{"compound": "CH3CH2I(ads) → C2H5(ads) + I(ads) on Ir(111) with 1.9 nm⁻² of preadsorbed hexafluoroacetylacetonate", "system": "1.61 nm² cell, hfac: hexafluoroacetylacetonate", "method": "harmonic transition-state theory on optB88-vdW//rev-vdW-DF2", "remark": "the same calculation in rev-vdW-DF2 missed its lab check on clean surfaces' barriers; further bonds break past the saddle", "log₁₀ of the forward rate constant k_f (s⁻¹) at 200 °C": 9.7, "log₁₀ of the forward rate constant k_f (s⁻¹) at 300 °C": 10.2, "log₁₀ of the forward rate constant k_f (s⁻¹) at 400 °C": 10.5, "log10 of the reverse rate constant in s⁻¹ at 300 °C, per site at unit coverages": 1.6}
{"compound": "MoO2Br2* → MoO2Br* + Br* on Mo-precovered, Si-terminated Mo3Si(110) (17.7 Mo/nm²)", "system": "1.35 nm² cell", "method": "harmonic transition-state theory on RPBE//rev-vdW-DF2", "remark": "it may split as it lands; may be too fast, as any rise to the separated fragments isn't counted", "log₁₀ of the forward rate constant k_f (s⁻¹) at 200 °C": 12.3, "log₁₀ of the forward rate constant k_f (s⁻¹) at 300 °C": 12.3, "log₁₀ of the forward rate constant k_f (s⁻¹) at 400 °C": 12.3}
{"compound": "the reaction CH3NCCH2* → CH2CNCH2* + H* on Al/Cu-terminated η2-CuAl(001) (axes b < c < a)", "method": "harmonic transition-state theory on RPBE//rev-vdW-DF2", "remark": "the barrier may be too low, as DFT didn't follow the whole path", "log₁₀ of the forward rate constant k_f (s⁻¹) at 200 °C": -3.2, "log₁₀ of the forward rate constant k_f (s⁻¹) at 300 °C": -0.4, "log₁₀ of the forward rate constant k_f (s⁻¹) at 400 °C": 1.6, "log10 of the reverse rate constant in s⁻¹ at 300 °C, per site at unit coverages": 5.2, "log10 of the reactive sticking probability at 300 °C": -4.2}
{"compound": "ZnI* dissociation to Zn* and I* on the Mo(110) surface", "method": "harmonic transition-state theory on rev-vdW-DF2", "remark": "this method missed its lab check on barriers; a bond is so stretched that an adsorbate may be little more than its pieces", "log₁₀ of the forward rate constant k_f (s⁻¹) at 200 °C": 12.1, "log₁₀ of the forward rate constant k_f (s⁻¹) at 300 °C": 12.2, "log₁₀ of the forward rate constant k_f (s⁻¹) at 400 °C": 12.2}
{"compound": "decomposition of surface-bound H2 to 2 surface-bound hydrogen atoms on Ru(10-15) already carrying 14.8 H per nm²", "system": "1.35 nm² cell", "method": "harmonic transition-state theory on rev-vdW-DF2", "remark": "this method missed its lab check on clean surfaces' barriers; an adsorbed state may be short-lived; it may split as it lands; the layer has a lower arrangement that the search missed", "log₁₀ of the forward rate constant k_f (s⁻¹) at 200 °C": 12.9, "log₁₀ of the forward rate constant k_f (s⁻¹) at 300 °C": 12.9, "log₁₀ of the forward rate constant k_f (s⁻¹) at 400 °C": 13.0}
{"compound": "reaction WCl6* + H* → WCl5* + HCl* on the W(110) surface", "method": "harmonic transition-state theory on rev-vdW-DF2", "remark": "this method missed its lab check on barriers; only an estimate, as no saddle converged; further bonds break past the saddle", "lg(k_f/s⁻¹) at 200 °C, site-normalised, unit coverages": 7.3, "lg(k_f/s⁻¹) at 300 °C, site-normalised, unit coverages": 8.2, "lg(k_f/s⁻¹) at 400 °C, site-normalised, unit coverages": 8.9, "log10 of the reverse rate constant in s⁻¹ at 300 °C, per site at unit coverages": -6.4}
{"compound": "the reaction Hf(CH3)2Cp2* → Hf(CH3)2(Cp)* + (Cp)* on Hf/N-terminated HfN(100)", "method": "harmonic transition-state theory on RPBE//rev-vdW-DF2", "remark": "an adsorbed state has a lower form, perhaps behind a barrier; the saddle is mainly another motion than the bond's breaking; the reactant is unbound in this method, so this means little", "log₁₀ of the forward rate constant k_f (s⁻¹) at 200 °C": -5.0, "log₁₀ of the forward rate constant k_f (s⁻¹) at 300 °C": -1.9, "log₁₀ of the forward rate constant k_f (s⁻¹) at 400 °C": 0.2}
{"compound": "reaction Rh(hfac)(CO)2* → Rh(hfac)(CO)* + CO* on Rh(211) precovered with 1.1 hfac per nm²", "system": "1.78 nm² cell, hfac: hexafluoroacetylacetonate", "method": "harmonic transition-state theory on optB88-vdW//rev-vdW-DF2", "remark": "the same calculation in rev-vdW-DF2 missed its lab check on clean surfaces' barriers; may be too fast, as any rise to the separated fragments isn't counted", "log₁₀ of the forward rate constant k_f (s⁻¹) at 200 °C": 11.7, "log₁₀ of the forward rate constant k_f (s⁻¹) at 300 °C": 11.9, "log₁₀ of the forward rate constant k_f (s⁻¹) at 400 °C": 12.1, "log10 of the probability of reaction per impinging gas molecule at 300 °C, provided the layer does not block it": 0.0}
{"compound": "elementary step *MoI2 → *MoI + *I on tetragonal-phase MoSi2(110) with mixed Mo/Si termination", "method": "harmonic transition-state theory on RPBE//rev-vdW-DF2", "remark": "the saddle has no imaginary mode on a rigid slab", "log₁₀ of the forward rate constant k_f (s⁻¹) at 200 °C": 4.4, "log₁₀ of the forward rate constant k_f (s⁻¹) at 300 °C": 5.8, "log₁₀ of the forward rate constant k_f (s⁻¹) at 400 °C": 6.8, "log10 of the reverse rate constant in s⁻¹ at 300 °C, per site at unit coverages": 10.9}
{"compound": "reaction SiHCl3* → SiCl3* + H* on Si-terminated PtSi(011) (axes b < a < c) precovered with 3.8 CH2CHCH2 per nm²", "system": "1.58 nm² cell", "method": "harmonic transition-state theory on optB88-vdW//rev-vdW-DF2", "remark": "the same calculation in rev-vdW-DF2 missed its lab check on clean surfaces' barriers; the barrier may be too high, as the path starts above the reactants' lowest state; may be too fast, as any rise to the separated fragments isn't counted", "log₁₀ of the forward rate constant k_f (s⁻¹) at 200 °C": 3.4, "log₁₀ of the forward rate constant k_f (s⁻¹) at 300 °C": 4.9, "log₁₀ of the forward rate constant k_f (s⁻¹) at 400 °C": 6.0, "log10 of the probability of reaction per impinging gas molecule at 300 °C, provided the layer does not block it": -6.3}
{"compound": "the reaction Ni(CO)4* → Ni(CO)3* + CO* on Ni/Si-terminated NiSi(111) precovered with 7.8 Ni per nm²", "system": "1.16 nm² cell", "method": "harmonic transition-state theory on RPBE//rev-vdW-DF2", "remark": "an adsorbed state may be short-lived; it may split as it lands; the saddle is mainly another motion than the bond's breaking; may be too fast, as any rise to the separated fragments isn't counted", "log₁₀ of the forward rate constant k_f (s⁻¹) at 200 °C": 11.6, "log₁₀ of the forward rate constant k_f (s⁻¹) at 300 °C": 11.7, "log₁₀ of the forward rate constant k_f (s⁻¹) at 400 °C": 11.8}
{"compound": "reaction iPr-dad* → CH3CH(CH3)NCHCHNC(CH3)CH3* + H* on Ni(111)", "system": "iPr-dad: 1,4-diisopropyl-1,4-diazabutadiene", "method": "harmonic transition-state theory on optB88-vdW//rev-vdW-DF2", "remark": "the same calculation in rev-vdW-DF2 missed its lab check on barriers", "log₁₀ of the forward rate constant k_f (s⁻¹) at 200 °C": 5.7, "log₁₀ of the forward rate constant k_f (s⁻¹) at 300 °C": 6.9, "log₁₀ of the forward rate constant k_f (s⁻¹) at 400 °C": 7.8, "log10 of the reverse rate constant in s⁻¹ at 300 °C, per site at unit coverages": 3.9, "log10 of the reactive sticking probability at 300 °C": 0.0}
{"compound": "reaction Mo((CH3)3CN)2(N(CH3)2)* → Mo((CH3)3CN)2* + N(CH3)2* on Si-terminated Mo5Si3(110)", "method": "harmonic transition-state theory on rev-vdW-DF2", "remark": "this method missed its lab check on barriers", "log₁₀ of the forward rate constant k_f (s⁻¹) at 200 °C": 11.8, "log₁₀ of the forward rate constant k_f (s⁻¹) at 300 °C": 12.1, "log₁₀ of the forward rate constant k_f (s⁻¹) at 400 °C": 12.3, "log10 of the reverse rate constant in s⁻¹ at 300 °C, per site at unit coverages": -1.0}
{"compound": "the reaction CHCNH2* → CHCNH* + H* on Al/Cu-terminated θ-CuAl2(101)", "method": "harmonic transition-state theory on rev-vdW-DF2", "remark": "this method missed its lab check on barriers; the surface itself rearranges", "log₁₀ of the forward rate constant k_f (s⁻¹) at 200 °C": -0.1, "log₁₀ of the forward rate constant k_f (s⁻¹) at 300 °C": 2.1, "log₁₀ of the forward rate constant k_f (s⁻¹) at 400 °C": 3.6, "log10 of the reverse rate constant in s⁻¹ at 300 °C, per site at unit coverages": 2.9, "log10 of the reactive sticking probability at 300 °C": 0.0}
{"compound": "SiH3Cl(ads) → SiH2Cl(ads) + H(ads) on iPr-dad-precovered (0.6 nm⁻²) Co/Si-terminated CoSi(100)", "system": "1.56 nm² cell, iPr-dad: 1,4-diisopropyl-1,4-diazabutadiene", "method": "harmonic transition-state theory on r2SCAN+rVV10//rev-vdW-DF2", "remark": "the same calculation in rev-vdW-DF2 missed its lab check on clean surfaces' barriers; it may split as it lands; the slab's lower magnetic state isn't used", "log₁₀ of the forward rate constant k_f (s⁻¹) at 200 °C": 10.1, "log₁₀ of the forward rate constant k_f (s⁻¹) at 300 °C": 10.7, "log₁₀ of the forward rate constant k_f (s⁻¹) at 400 °C": 11.1}
{"compound": "reaction AlCpI* → Al(Cp)* + I* on Al-terminated D023-ZrAl3(110)", "method": "harmonic transition-state theory on rev-vdW-DF2", "remark": "this method missed its lab check on barriers", "log₁₀ of the forward rate constant k_f (s⁻¹) at 200 °C": 12.4, "log₁₀ of the forward rate constant k_f (s⁻¹) at 300 °C": 12.4, "log₁₀ of the forward rate constant k_f (s⁻¹) at 400 °C": 12.4, "log10 of the reverse rate constant in s⁻¹ at 300 °C, per site at unit coverages": 11.1}
{"compound": "the reaction Al(EtCp)I2* → AlI2* + (EtCp)* on Al/Co-terminated CoAl(110)", "method": "harmonic transition-state theory on rev-vdW-DF2", "remark": "this method missed its lab check on barriers; a bond is so stretched that an adsorbate may be little more than its pieces; an adsorbate's ring lies on the surface, and has nearly left its metal; the program warned about an electronic state; the barrier may be far too high, as the path may not begin at the reactant's lowest pose", "log₁₀ of the forward rate constant k_f (s⁻¹) at 200 °C": -0.4, "log₁₀ of the forward rate constant k_f (s⁻¹) at 300 °C": 2.1, "log₁₀ of the forward rate constant k_f (s⁻¹) at 400 °C": 3.9}
{"compound": "H atom transfer from adsorbed PH2 to the Al-terminated Ni2Al3(10-11) surface, leaving PH*", "method": "harmonic transition-state theory on r2SCAN+rVV10//rev-vdW-DF2", "remark": "the same calculation in rev-vdW-DF2 missed its lab check on barriers", "log₁₀ of the forward rate constant k_f (s⁻¹) at 200 °C": 3.9, "log₁₀ of the forward rate constant k_f (s⁻¹) at 300 °C": 5.6, "log₁₀ of the forward rate constant k_f (s⁻¹) at 400 °C": 6.7, "log10 of the reverse rate constant in s⁻¹ at 300 °C, per site at unit coverages": 0.6}
{"compound": "Pt(PF3)* → Pt* + PF3* on the Pt(111) surface", "method": "harmonic transition-state theory on r2SCAN+rVV10//rev-vdW-DF2", "remark": "the same calculation in rev-vdW-DF2 missed its lab check on barriers", "log₁₀ of the forward rate constant k_f (s⁻¹) at 200 °C": 7.7, "log₁₀ of the forward rate constant k_f (s⁻¹) at 300 °C": 8.6, "log₁₀ of the forward rate constant k_f (s⁻¹) at 400 °C": 9.1, "log10 of the reverse rate constant in s⁻¹ at 300 °C, per site at unit coverages": 9.4}
{"compound": "reaction HfI4* + Si* → HfI3* + SiI* on Si-terminated HfSi(210) (axes b < c < a)", "method": "harmonic transition-state theory on RPBE//rev-vdW-DF2", "lg(k_f/s⁻¹) at 200 °C, site-normalised, unit coverages": 4.8, "lg(k_f/s⁻¹) at 300 °C, site-normalised, unit coverages": 6.1, "lg(k_f/s⁻¹) at 400 °C, site-normalised, unit coverages": 7.0, "log10 of the reverse rate constant in s⁻¹ at 300 °C, per site at unit coverages": 8.3}
{"compound": "reaction Al(CH3)2Cl* → Al(CH3)Cl* + CH3* on Al/Ni-terminated NiAl(110) precovered with 3.0 Me-amd per nm²", "system": "1.64 nm² cell, Me-amd: N,N'-dimethylacetamidinate", "method": "harmonic transition-state theory on r2SCAN+rVV10//rev-vdW-DF2", "remark": "the same calculation in rev-vdW-DF2 missed its lab check on clean surfaces' barriers; may be too fast, as any rise to the separated fragments isn't counted", "log₁₀ of the forward rate constant k_f (s⁻¹) at 200 °C": 6.2, "log₁₀ of the forward rate constant k_f (s⁻¹) at 300 °C": 6.9, "log₁₀ of the forward rate constant k_f (s⁻¹) at 400 °C": 7.4}
{"compound": "the reaction SiH2I2* → SiH2I* + I* on Si-terminated IrSi(011) (axes b < a < c) precovered with 5.1 F per nm²", "system": "1.57 nm² cell", "method": "harmonic transition-state theory on r2SCAN+rVV10//rev-vdW-DF2", "remark": "the same calculation in rev-vdW-DF2 missed its lab check on clean surfaces' barriers; it may split as it lands", "log₁₀ of the forward rate constant k_f (s⁻¹) at 200 °C": 6.6, "log₁₀ of the forward rate constant k_f (s⁻¹) at 300 °C": 7.6, "log₁₀ of the forward rate constant k_f (s⁻¹) at 400 °C": 8.3}
{"compound": "SiH3Cl* → SiH3* + Cl* on Si-terminated NiSi2(111) with 15.6 Si/nm² preadsorbed", "system": "1.15 nm² cell", "method": "harmonic transition-state theory on r2SCAN+rVV10//rev-vdW-DF2", "remark": "the same calculation in rev-vdW-DF2 missed its lab check on clean surfaces' barriers", "log₁₀ of the forward rate constant k_f (s⁻¹) at 200 °C": 3.9, "log₁₀ of the forward rate constant k_f (s⁻¹) at 300 °C": 5.4, "log₁₀ of the forward rate constant k_f (s⁻¹) at 400 °C": 6.3, "log10 of the reactive sticking probability at 300 °C": -7.3}
{"compound": "reaction TaCp(NH)* → Ta(Cp)* + NH* on N-terminated ε-TaN(10-11)", "method": "harmonic transition-state theory on optB88-vdW//rev-vdW-DF2", "remark": "the same calculation in rev-vdW-DF2 missed its lab check on barriers; no saddle was found on the path", "log₁₀ of the forward rate constant k_f (s⁻¹) at 200 °C": 8.6, "log₁₀ of the forward rate constant k_f (s⁻¹) at 300 °C": 9.6, "log₁₀ of the forward rate constant k_f (s⁻¹) at 400 °C": 10.2, "log10 of the reverse rate constant in s⁻¹ at 300 °C, per site at unit coverages": 9.3}